tetragonal SmNiB₃C (I4̄2m)
functional: DFT (r2SCAN)
density ρ: 7.08 g/cm3
energy relative to competing phases: 97 meV atom⁻¹
DOS(E_F): 0.32 per eV per atom

cubic LiTaIrGa (F4̄3m)
functional: r2SCAN+rVV10
density ρ: 13.16 g/cm3
energy relative to competing phases: -101 meV atom⁻¹
cohesive energy E_c: 5.79 eV atom⁻¹